Crystal & Symmetry & System & Functional & Result \\
\hline
niobium diarsenide (NbAs$_{2}$) & C2/m & under biaxial strain of +1% in the (001) plane & optPBE-vdW & wavenumber of the lowest-lying optical phonon at the Brillouin zone centre (negative if imaginary) 124.5 cm-1 \\
CaSc$_{2}$B$_{2}$O$_{7}$ & R32 & external pressure of 2 GPa & DFT (PBEsol) & wavenumber of the lowest-lying optical phonon at the Brillouin zone centre (negative if imaginary) -32.50 cm-1; direction-averaged optical dielectric constant 2.870; zero-frequency electronic refractive index (directional average) 1.694; refractive index difference n$_{e}$ − n$_{o}$ 0.014 \\